Calculated properties

formula, system, method, remark, added thermal resistivity at 300 K [m K/kW]
β-Si3N4, "silicon monovacancy (V_Si), direction-averaged, q = -4, n_def = 1e20 cm⁻³, carrier-phonon scattering not included", PBEsol (partly with r²SCAN force constants) + T-matrix and Boltzmann transport, the same calculation in r2SCAN missed its lab check on dopants that give free carriers; the defect's scattering is probably a little low; this method makes the pure crystal's conductivity far too high; a lower structure may have been missed; this charge state may not be the stable one, 9.2